DFT results

Formula & Theory & d$_{reactant}$(Cr-F), leaving ligand [Å] & Total Wiberg-Mayer bond order to the leaving ligand & Relaxed force constant of the bond that breaks [N/m] & QTAIM charge of the leaving ligand in the reactant [e] & Electronic dissociation energy with fragments kept at their geometries in the reactant [kJ mol⁻¹] \\
\hline
gas-phase reaction CrF4 → CrF3 + F & PBE0-D3(BJ) & 1.699 & 0.83 & 509 & -0.57 & 398 \\